Computed values

Formula  Space group  Case  Theory  Remark  Substitution energy E_sub [eV]
Sr2MgGa3Al4  C222, orthorhombic  Ca(Sr) center, 1 out of 6  r²SCAN+SOC  doubtful: it includes the strain energy of another functional's geometry  0.19
CaSn3S4  Cmmm, orthorhombic  Br(S) center (next to 2 Ca and 4 Sn), 1 out of 16  DFT (LDA)  -  0.48